1. boron nitride(110) (F-43m, #216), terminated by half a plane of BN over BN: r2SCAN filled surface-state position with respect to the VB maximum 0.55 eV, onset of empty surface states below the bulk CB edge 1.22 eV, average surface stress (f<sub>xx</sub> + f<sub>yy</sub>)/2 (positive in tension) 2.8 N/m
2. La3MnFeS7 (P63), (10-10) surface, ending in S over S and La: r2SCAN filled surface-state position with respect to the VB maximum 0.28 eV, average surface stress (f<sub>xx</sub> + f<sub>yy</sub>)/2 (positive in tension) 1.1 N/m
3. cubic Y2O3 (Ia-3), (201) surface, ending in O over Y, YO2, 2 O and O: r2SCAN filled surface-state position with respect to the VB maximum 1.00 eV, onset of empty surface states below the bulk CB edge 0.78 eV, average surface stress (f<sub>xx</sub> + f<sub>yy</sub>)/2 (positive in tension) -0.6 N/m
4. lead aluminate(010) (Ama2, #40), terminated by half a plane of O over Pb: r2SCAN filled surface-state position with respect to the VB maximum 0.77 eV, average surface stress (f<sub>xx</sub> + f<sub>yy</sub>)/2 (positive in tension) -0.3 N/m